First-principles data

compound & symmetry & functional & reflectance (450 nm) [%] & reflectance (550 nm) [%] & reflectance (633 nm) [%] & reflectance (650 nm) [%] \\
\hline
MgPd2In & Cmcm & r2SCAN meta-GGA & 36 & 56 & 75 & 78 \\